Computed values

With r2SCAN meta-GGA, we obtain for LuPt2Si2 (space group P4/nmm) a density of states within about 0.4 eV of the Fermi energy of 0.426 states/eV per atom.

With DFT-LDA, we obtain for the neutral point defect V_{Ag} (site 1 of 5) in Ag5Cu4 (space group I4mm) (36-atom cell) a density of states within about 0.4 eV of the Fermi energy of 0.284 states/eV per atom.

Calculations on the neutral point defect S_{i} in Y6As5S (space group C2/m) (36-atom cell) with HSE06 hybrid DFT yield a density of states within about 0.4 eV of the Fermi energy of 0.108 states/eV per atom.

With HSE06 hybrid DFT, we obtain for Ga substituting for Ge in BaAg2Ge2 (space group I4/mmm) (25% Ga) a density of states within about 0.4 eV of the Fermi energy of 0.314 states/eV per atom.

Calculations on the neutral point defect Sb_{Se} in Sc6Sb3AsSe2 (space group C2/m) (36-atom cell) with r²SCAN+SOC yield a density of states within about 0.4 eV of the Fermi energy of 0.342 states/eV per atom.

Calculations on La4Ni3PdZn2 (space group Cm) with DFT (PBEsol) yield a density of states within about 0.4 eV of the Fermi energy of 0.788 states/eV per atom, an isotropic shear modulus μ (Hill approximation) of 22.53 GPa, a Young's modulus (Voigt–Reuss–Hill average) of 61.88 GPa, a highest phonon frequency at q = 0 for the cell used in the calculation of 193.2 cm⁻¹, a ΔE_mix vs. Immm La2Ni2Zn and Immm La2Pd2Zn of 3.927 meV per atom and a Hill-averaged Poisson ratio of 0.374.

Calculations on the point defect In_{Ir} in IrSn2 (space group Fm-3m) (1 in 8) with optB88-vdW yield a density of states within about 0.4 eV of the Fermi energy of 0.357 states/eV per atom.

With r2SCAN meta-GGA, we obtain for MgNi9Sb2 (space group P4/mmm) a density of states within about 0.4 eV of the Fermi energy of 0.584 states/eV per atom, a spin polarisation in the vicinity of the Fermi level of -18.70 % and a largest atomic spin magnetic moment of 0.533 μ_B.

Calculations on the neutral point defect Ge_{Co} (6-fold site) in Ti4Co7Ge3Si3 (space group R3m) (34-atom cell) with MS0 yield a density of states within about 0.4 eV of the Fermi energy of 0.704 states/eV per atom.

Calculations on TaNiSi (space group R-3m) with rev-vdW-DF2 yield a density of states within about 0.4 eV of the Fermi energy of 0.544 states/eV per atom.

Calculations on a neutral Te vacancy (site 2 of 6) in TiMoSeTe3 (space group P3m1) (36-atom cell) with r²SCAN+rVV10 (remark: doubtful: the cell, or its vacuum, may be too small for this result) yield a density of states within about 0.4 eV of the Fermi energy of 0.289 states/eV per atom.

With HSE06 hybrid DFT, we obtain for the point defect In_{Al} in LaAg3Al2 (space group P6/mmm) (1 in 12) a density of states within about 0.4 eV of the Fermi energy of 0.459 states/eV per atom.

With r²SCAN+SOC, we obtain for the point defect W_{Al} in Ti3AlC (space group R-3m) (1 in 7) a density of states within about 0.4 eV of the Fermi energy of 0.566 states/eV per atom.

With DFT (PBEsol), we obtain for the neutral point defect Ti_{W} (next to 8 W) in TiW3 (space group Fm-3m) (32-atom cell) a density of states within about 0.4 eV of the Fermi energy of 0.894 states/eV per atom.

With DFT (PBEsol), we obtain for La5TlSeS3 (space group Cm) a density of states within about 0.4 eV of the Fermi energy of 0.500 states/eV per atom and a ΔE_mix vs. I4/m La5TlSe4 and I4/m La5TlS4 of 4.616 meV per atom.

With DFT (PBEsol), we obtain for the point defect Ge_{Sn} in Sc4Au3Sn (space group R-3m) (1 in 4) a density of states within about 0.4 eV of the Fermi energy of 0.848 states/eV per atom.

Calculations on Sc3In5 (space group Cmmm) with r²SCAN+SOC yield a density of states within about 0.4 eV of the Fermi energy of 0.571 states/eV per atom.

Calculations on the point defect Mo_{Mn} in MnFeAs (space group F-43m) (1 in 8) with r²SCAN+rVV10 (remark: doubtful) yield a density of states within about 0.4 eV of the Fermi energy of 0.543 states/eV per atom, a spin polarisation in the vicinity of the Fermi level of 88.32 %, a total magnetic moment per cell of 15 μ_B and a largest atomic spin magnetic moment of 3.488 μ_B.

With HSE06 hybrid DFT, we obtain for MgY2CoC (space group P4/mmm) a density of states within about 0.4 eV of the Fermi energy of 0.431 states/eV per atom, an isotropic shear modulus μ (Hill approximation) of 54.20 GPa, a Young's modulus (Voigt–Reuss–Hill average) of 136.9 GPa, a c11 of 187.6 GPa, a c12 of 21.58 GPa and a c13 of 44.56 GPa.

With DFT-LDA, we obtain for SnGe4 (space group Imma) a density of states within about 0.4 eV of the Fermi energy of 0.070 states/eV per atom.

With DFT (PBEsol), we obtain for the point defect In_{Sc} in BaSc2S3 (space group P-3m1) (1 in 8) a density of states within about 0.4 eV of the Fermi energy of 0.438 states/eV per atom.

With r²SCAN+SOC, we obtain for hcp aluminum a density of states within about 0.4 eV of the Fermi energy of 0.403 states/eV per atom.

Calculations on the point defect Be_{Al} in WAl12 (space group Im-3) (8.33% Be) with DFT (PBEsol) yield a density of states within about 0.4 eV of the Fermi energy of 0.430 states/eV per atom.

Calculations on the point defect Mn_{Ti} (site 1 of 4) in Ti8CN4 (space group P-4m2) (1 in 16) with r²SCAN+rVV10 yield a density of states within about 0.4 eV of the Fermi energy of 0.523 states/eV per atom, a spin polarisation in the vicinity of the Fermi level of 3.64 %, a total magnetic moment per cell of 3.279 μ_B and a largest atomic spin magnetic moment of 3.109 μ_B.